Calculated properties

compound  space group  system  method  remark  result
RuZrSr2O6  #12  -2.4% uniaxial deformation along [001]  GGA-PBE  -  V/N 13.2 Å3/atom
MoSi2-type AlAu2  #139  at 8 GPa  EAM (force field)  without LO-TO splitting  highest phonon wavenumber at q = 0 (without LO–TO splitting) 249 1/cm